Calculated properties

| formula | system | theory | remark | result |
|---|---|---|---|---|
| silicon (100) surface in the 2×1 reconstruction with one chlorine atom bonded to each dimer atom | surface Si atom (bonded to Cl and 2 Si, and to O of the adsorbate; 1.9 Å below the adsorbate-free surface's top heavy atom) beside reacted EtCOOH (inserted into a surface Si-Si bond), adsorbed at a surface density of 0.85 × 10¹⁴ per cm² | HSE06 ΔSCF on r2SCAN+rVV10 geometries | other products may be lower | core-level Si 2p3/2 binding energy (from the vacuum level of the adsorbate-free surface, calibrated to one measured line) 106.57 eV; core-level Si 2p3/2 binding-energy shift (relative to the substrate's own line) 1.50 eV |
| NiSi(010) (clean surface, Pnma indexing, b = shortest axis) | surface Si atom (bonded to 4 Ni and Si, and to O of the adsorbate; level with the adsorbate-free surface's top heavy atom) beside intact adsorbed iPrOH, adsorbed at a surface density of 0.89 × 10¹⁴ per cm² | PBEsol ΔSCF on r2SCAN+rVV10 geometries | its lab check passed, but had no case like this; the thin slab distorts; the surface is metastable, as it has a lower form | core-level Si 2p3/2 binding energy (from the Fermi level, calibrated to one measured line) 100.18 eV; core-level Si 2p3/2 binding-energy shift (relative to the substrate's own line) 0.41 eV |
| amorphous SiO2 with a surface OH density of 4.1 nm⁻² | Si atom (bonded to 2 F, and to O of the surface) of intact adsorbed SiF2, adsorbed at a surface density of 0.69 × 10¹⁴ per cm² | HSE06 ΔSCF on r2SCAN+rVV10 geometries | its lab check passed, but had no case like this; one small patch, and a learned potential made the glass; the surface is metastable, as it has a lower form; at best metastable, as a reacted form is lower | core-level Si 2p3/2 binding energy (from the vacuum level of the adsorbate-free surface, calibrated to one measured line) 108.12 eV; core-level Si 2p3/2 binding-energy shift (relative to the substrate's own line) -0.79 eV |
| bare CoSi2(111), ending in a Si-Co-Si trilayer | Si atom (in Cl5Si2; bonded to 2 Cl and Si, and to Co of the surface) of reacted Si2Cl6 (split into Cl5Si2 (on Co) and Cl (on Co and Si)), coverage 0.91 per nm² | RPBE ΔSCF on r2SCAN+rVV10 geometries | its lab check passed, but had no case like this; other products may be lower | core-level Si 2p3/2 binding energy (from the Fermi level, calibrated to one measured line) 100.68 eV; core-level Si 2p3/2 binding-energy shift (relative to the substrate's own line) 1.18 eV |